Sr6AgIn (space group C2/m), neutral Ag vacancy, 32-atom cell, from the pure elements
functional: PET-MAD-S 1.6 (machine-learned potential)
E_f: 0.58 eV